compound & system & theory & remark & isotropic ¹⁷⁷Hf hyperfine coupling a [MHz] & axial ¹⁷⁷Hf hyperfine coupling b (A∥ = a + 2b) [MHz] \\
\hline
ferroelectric orthorhombic HfO₂ & Ta_Hf–Zr_Hf complex, charge -1, spin 1, about C1 symmetry, nucleus: Hf with 7 O at 2.05 to 2.22 Å, 3.46 Å from the atom with the most spin & r2SCAN on HSE06 geometries & hardly checked against measurements for such a metal; the electron may be partly the host's own; the isotropic part lacks core polarization & 8.78 & -0.29 \\